Sc₄Pt₅Al in P4/mmm, tetragonal
functional: r2SCAN
Sc 3d partial density of states at the Fermi level per eV per Sc atom: 0.42
Pt 5d partial density of states at the Fermi level per eV per Pt atom: 0.21
Al 3p partial density of states at the Fermi level per eV per Al atom: 0.30